rhombohedral SrBi2SnO6 in R3, No. 146 was studied in HSE06, where its theoretical direct gap Eg^dir equals 4.14 eV, its theoretical band-gap energy (incl. SOC) equals 3.49 eV and its theoretical smallest same-k valence-to-conduction gap with SOC equals 3.51 eV.
Within HSE06, orthorhombic NaAg3O2 in Ibam, No. 72 is found to have a theoretical direct gap Eg^dir of 1.78 eV and a theoretical band-gap energy (incl. SOC) of 1.75 eV.
Within HSE06, tetragonal RbLiS in P4/nmm, No. 129 is found to have a theoretical direct gap Eg^dir of 3.90 eV and a theoretical band-gap energy (incl. SOC) of 3.81 eV.
Within HSE06, tetragonal Hf3Pt4Bi2Sb2 in I-42m, No. 121 is found to have a theoretical direct gap Eg^dir of 1.34 eV, a theoretical band-gap energy (incl. SOC) of 0.69 eV and a theoretical smallest same-k valence-to-conduction gap with SOC of 1.23 eV.
Within HSE06, monoclinic Na2Tl(CO3)(PO4) in P2_1/m, No. 11 is found to have a theoretical direct gap Eg^dir of 2.97 eV, a theoretical band-gap energy (incl. SOC) of 2.98 eV and a theoretical smallest same-k valence-to-conduction gap with SOC of 2.98 eV.
orthorhombic C3H9NO3S in P2_12_12_1, No. 19 was studied in HSE06, where its theoretical direct gap Eg^dir equals 7.63 eV and its theoretical band-gap energy (incl. SOC) equals 7.63 eV.
monoclinic SrLaAuS3 in P2_1/m, No. 11 was studied in HSE06, where its theoretical direct gap Eg^dir equals 1.10 eV, its theoretical band-gap energy (incl. SOC) equals 1.05 eV and its theoretical smallest same-k valence-to-conduction gap with SOC equals 1.05 eV.
Within HSE06, orthorhombic Cs2Ga2As2O7 in Imm2, No. 44 is found to have a theoretical direct gap Eg^dir of 4.99 eV and a theoretical band-gap energy (incl. SOC) of 4.91 eV.
monoclinic RbTlGeOS2 in C2/m, No. 12 was studied in r2SCAN+rVV10, where its theoretical direct gap Eg^dir equals 2.88 eV and its theoretical band-gap energy (incl. SOC) equals 2.62 eV.
FrLiTe in P4/nmm was studied in HSE06, where its theoretical direct gap Eg^dir equals 2.75 eV, its theoretical band-gap energy (incl. SOC) equals 2.33 eV and its theoretical smallest same-k valence-to-conduction gap with SOC equals 2.44 eV.
Within HSE06, monoclinic C2H4CdCl2N4 in P2_1/c, No. 14 is found to have a theoretical direct gap Eg^dir of 5.72 eV and a theoretical band-gap energy (incl. SOC) of 5.68 eV.
Within HSE06, monoclinic Ba3AgTa2O9 in C2/m, No. 12 is found to have a theoretical direct gap Eg^dir of 2.03 eV and a theoretical band-gap energy (incl. SOC) of 1.87 eV.
Within HSE06, LaAlNpO6 in P-31c is found to have a theoretical direct gap Eg^dir of 3.75 eV.
Within r²SCAN, tetragonal barium chromate(VI) (BaCrO4) in I4_1/a, No. 88 is found to have a theoretical direct gap Eg^dir of 3.00 eV. As measured, BaCrO4 (Pnma) has a band gap of 2.6 eV.
Within HSE06, trigonal Li2Pd(OH)6 in P-3, No. 147 is found to have a theoretical direct gap Eg^dir of 3.92 eV and a theoretical band-gap energy (incl. SOC) of 3.87 eV.
monoclinic Rb2CuPuBr6 in C2/m, No. 12 was studied in HSE06, where its theoretical direct gap Eg^dir equals 3.08 eV.